First-principles data

HSE06, on the structure from r2SCAN+U gives kanonaite (MnAlSiO5) an ε_inf of 3.08.
r2SCANh predicts that chalcopyrite-type ZnSiP2 has an ε_inf of 8.93, a lowest optical phonon frequency at Γ of 110 cm-1 and a highest Γ-point phonon frequency including LO–TO splitting of 521 cm-1. Experiment gives it an electronic permittivity of 9.26 (in the basal plane, 300 K, infrared reflectivity).